First-principles data

Formula & Symmetry & Case & Theory & Remark & Result \\
\hline
trigonal Ge1 O8 Ti3 & P312 & -4.5% uniaxial deformation along [0001], cell otherwise fixed & rigid-ion Morse (force field) & doubtful & strain energy E$_{s}$ 20.96 meV/atom; σ (uniaxial, tension positive) -6.486 GPa \\
tetragonal Pb1 Se2 Sn3 Te2 & I4/mmm & under biaxial strain of +1.5% in the (001) plane & optB88-vdW & - & strain energy E$_{s}$ 5.201 meV/atom; mean in-plane stress σ$_{∥}$ (positive = tensile) 1.710 GPa \\
CuSnO2 & P4mm & +1.5% uniaxial strain along [100] & LDA & doubtful & strain energy E$_{s}$ 1.496 meV/atom \\
monoclinic Al1 In2 N6 Sc3 & C2/m & under biaxial strain of -2.4% in the (001) plane & PBEsol & - & strain energy E$_{s}$ 17.23 meV/atom; mean in-plane stress σ$_{∥}$ (positive = tensile) -10.57 GPa \\
AlIn2GaO6 & R3 & -4.5% biaxial strain in the (0001) plane & r2SCAN & - & strain energy E$_{s}$ 63.84 meV/atom; mean in-plane stress σ$_{∥}$ (positive = tensile) -21.37 GPa \\
tetragonal Ge1 O4 Si1 & I4$_{1}$md & +2% strain applied along the [001] axis & PET-MAD-S 1.6 (machine-learned potential) & - & strain energy E$_{s}$ 5.371 meV/atom; σ (uniaxial, tension positive) 9.882 GPa \\
NaSbF6 & Fm-3m & +1.6% uniaxial strain along [110] & PBEsol & - & strain energy E$_{s}$ 0.160 meV/atom; σ (uniaxial, tension positive) 0.208 GPa \\
wurtzite CdTe & P63mc & +0.5% uniaxial strain along [1-100] & Stillinger-Weber (force field) & - & strain energy E$_{s}$ 0.110 meV/atom; σ (uniaxial, tension positive) 0.202 GPa \\
monoclinic Al1 Cu2 In1 O4 & C2/m & (001) plane strained biaxially by +1%, remaining dimensions unchanged & PBEsol & - & strain energy E$_{s}$ 2.973 meV/atom; mean in-plane stress σ$_{∥}$ (positive = tensile) 3.953 GPa \\
tetragonal Ba2 O6 Sn1 Ti1 & P4/mmm & +3% uniaxial deformation along [001], cell otherwise fixed & PBE & - & strain energy E$_{s}$ 8.760 meV/atom; σ (uniaxial, tension positive) 6.607 GPa \\
monoclinic Se4 Sn1 Ta1 & P2/m & +4.5% strain applied along the [001] axis & r2SCAN & doubtful: it includes the strain energy of another functional's geometry & strain energy E$_{s}$ 16.14 meV/atom \\
orthorhombic Ge3 Si2 Sn1 & Imm2 & -3% uniaxial deformation along [010], cell otherwise fixed & GFN1-xTB (tight binding) & - & strain energy E$_{s}$ 9.228 meV/atom; σ (uniaxial, tension positive) -4.135 GPa \\
rhombohedral Ge3 Si1 & R$\bar{3}$m & under biaxial strain of +0.5% in the (0001) plane & PET-MAD-S 1.6 (machine-learned potential) & - & strain energy E$_{s}$ 0.535 meV/atom; mean in-plane stress σ$_{∥}$ (positive = tensile) 0.766 GPa \\
perovskite LuCrO$_{3}$ & - & under biaxial strain of +1% in the (001) plane & PET-OMat-S (machine-learned potential) & not the ground state & strain energy E$_{s}$ 2.280 meV/atom; mean in-plane stress σ$_{∥}$ (positive = tensile) 3.311 GPa \\
trigonal Mo1 N2 Nb1 & P$\bar{3}$m1 & +3% shear deformation between [1$\bar{1}$00] and [0001] & PET-MAD-S 1.6 (machine-learned potential) & - & strain energy E$_{s}$ 7.673 meV/atom; shear stress 7.914 GPa \\
orthorhombic Hf1 Se8 Ti2 Zr1 & C222 & under biaxial strain of -0.75% in the (010) plane & PBEsol & - & strain energy E$_{s}$ 1.989 meV/atom; mean in-plane stress σ$_{∥}$ (positive = tensile) -1.646 GPa \\
gamma-CuBr & F$\bar{4}$3m & -1% strain applied along the [111] axis & PET-OMAD-S (machine-learned potential) & - & strain energy E$_{s}$ 0.299 meV/atom; σ (uniaxial, tension positive) -0.441 GPa \\
Al2NP & R3m & +1% biaxial strain in the (0001) plane & PBE+D3(BJ) & - & strain energy E$_{s}$ 2.170 meV/atom; mean in-plane stress σ$_{∥}$ (positive = tensile) 2.357 GPa \\
cubic ZnS & - & under biaxial strain of +0.8% in the (001) plane & Stillinger-Weber (force field) & - & strain energy E$_{s}$ 0.654 meV/atom; mean in-plane stress σ$_{∥}$ (positive = tensile) 0.654 GPa \\
HfZrS4 & - & sheet, +1.5% biaxial strain in its plane & PET-OMAD-S (machine-learned potential) & - & strain energy E$_{s}$ 4.467 meV/atom; mean normal membrane stress (tension positive) 1.232 N/m \\
ilmenite-type ZnSnO$_{3}$ & - & (10$\bar{1}$0) plane strained biaxially by +1%, remaining dimensions unchanged & SevenNet-l3i5+D3(BJ) (machine-learned potential) & - & strain energy E$_{s}$ 2.371 meV/atom; mean in-plane stress σ$_{∥}$ (positive = tensile) 3.167 GPa \\
orthorhombic N2 O1 Ti2 & Cmc2$_{1}$ & +3.6% shear deformation between [100] and [001] & PBE & - & strain energy E$_{s}$ 1.597 meV/atom; shear stress 0.843 GPa \\
tetragonal Cd2 Se1 Te1 & P$\bar{4}$m2 & under biaxial strain of -3.6% in the (110) plane & PET-OMat-S (machine-learned potential) & - & strain energy E$_{s}$ 11.43 meV/atom; mean in-plane stress σ$_{∥}$ (positive = tensile) -1.552 GPa \\
tetragonal Ag2 Al1 Ga1 S4 & I$\bar{4}$ & under biaxial strain of +0.8% in the (001) plane & PET-OMAD-S (machine-learned potential) & - & strain energy E$_{s}$ 0.553 meV/atom; mean in-plane stress σ$_{∥}$ (positive = tensile) 0.523 GPa \\